Computed values

Au(001) deposited on LiGaO₂(100) (β-NaFeO2 type) was studied in r²SCAN+rVV10, where its interfacial spacing d equals 2.52 Å. Within HSE06 + spin-orbit coupling, BaAgVS4 (P21/m) is found to have an intrinsic Seebeck coefficient at 900 K with DOS scattering of 402 uV/K.